Simulation summary

[r2SCAN+rVV10] polar Pca2₁ phase of Hf₀.₅Zr₀.₅O₂ with 12.5 cat.% Al and compensating vacancies on 3.12% of O sites, zero external stress, one Hf₁₄Zr₁₄Al₄O₆₂ SQS supercell, one domain, index 1 for the long axis and 3 for the polar axis, pointing along P relative to fluorite (remark: not checked against measurements; the polar phase is strongly distorted; a more distorted form of the stress-free polar phase is lower; linear only in small strains): d33,f (clamped film, along c) = -9.07 pm/V
[DFT-PBEsol] wurtzite AlN with 8.33% Sc on the cation sublattice, (0001)-oriented film at -1% biaxial strain, single Al₄₄Sc₄N₄₈ special quasirandom structure, monodomain (remark: not checked against measurements): piezoelectric charge constant d33,f of a clamped film, perpendicular to the film plane = 4.80 pm/V
[DFT-r2SCAN] polar Pca2₁ phase of Hf₀.₅Zr₀.₅O₂ with 6.25 cat.% Ga and compensating vacancies on 1.56% of O sites, (001) film, 0% biaxial strain, Hf₁₅Zr₁₅Ga₂O₆₃ SQS cell, single domain, axis 1 = long axis, axis 3 ∥ P (fluorite reference) (remark: not checked against measurements): piezoelectric charge constant d33,f of a clamped film, perpendicular to the film plane = -2.90 pm/V
[DFT-PBEsol] wurtzite AlN with 4.17% B on the cation sublattice, (0001)-oriented film at +2% biaxial strain, single Al₄₆B₂N₄₈ special quasirandom structure, monodomain (remark: the same calculation in r2SCAN+rVV10 missed its lab check): piezoelectric charge constant d33,f of a clamped film, perpendicular to the film plane = 6.59 pm/V